Simulation summary

With ωB97X-D3(BJ), we obtain for gaseous TiCp(OMe)3 (name: (cyclopentadienyl)trimethoxotitanium) a minimum O-Ti-O angle of 101 deg and a largest O–Ti–O bond angle of 106 deg.
Calculations on gaseous TiCp(OMe)3⁺ (doublet, cation of: (cyclopentadienyl)trimethoxotitanium) with ωB97X-D3(BJ) yield a minimum O-Ti-O angle of 107 deg and a largest O–Ti–O bond angle of 113 deg.